Calculated properties

- In4AlGaAs6 (space group Cm): B3LYP (remark: doubtful: it includes the strain energy of another functional's geometry) E_mix (ref. In2GaAs3 and In2AlAs3, both Imm2) 0.521 meV per atom